Calculated properties

thoreaulite (Ta2SnO6), substitutional iron on the tin site, 1/4 substitution by PBEsol → computed E_LUMO − E_HOMO 0.520 eV
TiAl2 [Pmmn], neutral Ti vacancy, 24-atom cell, Al-rich by MACE-MPA-0 (machine-learned potential) → formation energy E_f 1.55 eV
LaPdGa2Si [Imm2], (100) surface, 6.3 Å film by r2SCAN → surface energy σ 1.23 J m-2
Pd2Ni6N [Fm-3m], (111) surface, 8.4 Å film by BLYP → DOS within ~0.2 eV of EF 1.425 states/eV per atom
Ag2GeSSe2 [Cmc21] by PBEsol → V/N 23.6 A^3/atom
BiSb3Se8 [P1] by MS-PBEl (remark: doubtful: it includes the strain energy of another functional's geometry) → E_form -0.17 eV per atom
ZnNi2Se4 [I41/amd], substitutional indium on the zinc site, 1/4 substitution by r2SCAN → unit-cell edge length a 7.278 Å, lattice parameter c 10.31 Å, avg. dopant–NN distance (4 neighbors) 2.583 Å, change in cell volume per atom 2.661 %
RuS (ruthenium monosulfide), neutral ruthenium vacancy defect in a sheet, simulation box of 36 atoms by vdW-DF3-opt2 (remark: doubtful) → workfunction 4.90 eV